Calculated properties

With PBEsol, we obtain for Hg2CdSSe2 in Cmc21 a lowest optical phonon at the zone centre (negative if imaginary) of 22.45 cm⁻¹.

With SCAN, we obtain for Ag2GeTe3 in Cmc21 (remark: doubtful: it includes the strain energy of another functional's geometry) a formation energy of -0.05 eV per atom.

With HSE12+SOC, we obtain for a sheet of Bi2Sb4S4Te5 in Cm (1 layer) a calculated smallest direct gap of 0.796 eV.

With r2SCAN, we obtain for Gd substituting for La in BaLaNO in R3m (1 in 7) a net spin moment of the cell of 7 μB and a largest spin moment on one atom of 6.955 μB.

With PBEsol, we obtain for the (010) facet of Sc4NS in C2/m (6.7 Å slab) a work function of 3.11 eV.

Calculations on VInMg2O6 in R3 with PBEsol yield a calculated widest gap near the Fermi level of 1.868 eV and a calculated gap between filled and empty levels of 1.868 eV.

With r2SCAN+D3(BJ)-ATM, we obtain for Bi substituting for As (site 4 of 4) in Ga5AlN2As4 in Cm (1 in 12) a density of states within about 0.4 eV of the Fermi level of 0.034 states/eV per atom.

With LDA, we obtain for the (010) facet of In5P2Sb3 in Immm (11.5 Å slab) a work function of 4.60 eV.

With PBEsol, we obtain for Mg substituting for Sn in Ag2ZnSnS4 in I-42m (1 in 4) (remark: doubtful: the moment doesn't fit the electron count, so bands are partly filled on this k-mesh) a net spin moment of the cell of 0.614 μB and a largest spin moment on one atom of 0.045 μB.

With PBEsol, we obtain for the (010) facet of CuNi3Co6 in Amm2 (12.3 Å slab) a density of states within about 0.2 eV of the Fermi level of 1.153 states/eV per atom, a spin polarisation near the Fermi level of -72.28 % and a largest spin moment on one atom of 1.935 μB.

With PET-OMat-S (machine-learned potential), we obtain for the (10-11) facet of Co6TaSi6 in P6/mmm (7.3 Å slab) a surface energy of 1.96 J/m².

Calculations on a 2D slab of ReSTe in P-1 (thickness of 2 layers) with TASK yield an electron affinity of 3.85 eV.

With PBEsol, we obtain for the neutral barium vacancy (V_{Ba}) (site 2 of 2) in BiSn2Ba3O9 in P-3m1 (30-atom supercell, referenced to the pure elements) a formation energy of 7.63 eV.

Calculations on the neutral manganese vacancy (V_{Mn}) in GaZn5Mn2 in Pbam (32-atom supercell, referenced to the pure elements) with PET-OMat-S (machine-learned potential) yield a formation energy of 0.54 eV.

Calculations on the (010) surface of Zr2TiIr2In3 in Amm2 (19.3 Å film) with r2SCAN+SOC (remark: doubtful: it includes the strain energy of another functional's geometry) yield a surface energy of 1.83 J/m².

Calculations on the neutral manganese vacancy (Vac_{Mn}) (next to 4 Cr and 4 V) in Mn3Cr2V in P4/mmm (24-atom supercell, referenced to the pure elements) with SCAN (remark: doubtful: it includes the strain energy of another functional's geometry) yield a formation energy of 2.04 eV.

Calculations on a sheet of WMoS3Se in P2/m (2 layers) with LAK yield a calculated smallest direct gap of 1.742 eV.

Calculations on Na substituting for Hf in HfNi2Si2 in I4/mmm (1 in 5) with PBEsol yield a density of states within about 0.4 eV of the Fermi level of 0.568 states/eV per atom.

Calculations on the (001) surface of Hf6MnZn5 in Immm (20.5 Å film) with r2SCAN yield a calculated band gap of 0.00 eV.

With PBEsol, we obtain for the neutral silver vacancy (V_{Ag}) in AgCs5O2Te in P4/mmm (36-atom simulation cell) a net spin moment of the cell of 1 μB and a largest spin moment on one atom of 0.263 μB.

Calculations on neutral interstitial iridium (Ir_{i}) in Ir4TiLa2Ge3 in P-4m2 (30-atom supercell, referenced to the pure elements) with PBEsol yield a formation energy of 2.26 eV.

With r2SCAN+SOC, we obtain for the (100) facet of RhV in Cmmm (17.3 Å slab) a density of states within about 0.2 eV of the Fermi level of 0.963 states/eV per atom.

With SevenNet-0 (machine-learned potential), we obtain for a neutral Sb-on-In antisite in InSb2O4Br in P4/mmm (32-atom cell, from the pure elements) a formation energy of 1.53 eV.

With r2SCAN, we obtain for the (110) facet of MnZr4 in I4/m (11.0 Å slab) a mean distance to the nearest neighbour of 2.704 Å, a distance between the film's outermost nuclei of 9.149 Å and a shortest distance between two atoms of 2.537 Å.

With r2SCAN, we obtain for copper replacing gallium (Cu_{Ga}) in GaPt4Si in P4/mmm (1 out of 4) a density of states within about 0.4 eV of the Fermi level of 0.266 states/eV per atom.

With r2SCAN, we obtain for the (001) surface of LaRuIn4 in Pmma (7.4 Å film) a mean distance to the nearest neighbour of 2.856 Å, a distance between the film's outermost nuclei of 5.242 Å and a shortest distance between two atoms of 2.625 Å.

With optB88-vdW, we obtain for a neutral magnesium-on-germanium antisite (Mg_{Ge}) in Ru2MgGe2 in P4/mbm (30-atom simulation cell) a density of states within about 0.4 eV of the Fermi level of 0.404 states/eV per atom.

With HSE06, we obtain for Ca3Ir2B in C2/c a calculated band gap of 0.00 eV.

With SOGGA11, we obtain for a neutral helium interstitial (He_{i}) in glaserite-type Mo2NaCs3O8 (28-atom supercell, referenced to the pure elements) (remark: doubtful: it includes the strain energy of another functional's geometry) a formation energy of 0.89 eV.

With PBEsol, we obtain for Cu2NiLa in R3m a calculated band gap of 0.00 eV.

With MACE-MPA-0 (machine-learned potential), we obtain for HfZr4C4N in I4/mmm a formation energy of -1.09 eV per atom.

Calculations on a neutral gold-on-gallium antisite (Au_{Ga}) (5-fold site) in Ga3AuBa2Ge4 in P-4m2 (40-atom simulation cell) with r2SCAN yield a density of states within about 0.4 eV of the Fermi level of 0.310 states/eV per atom.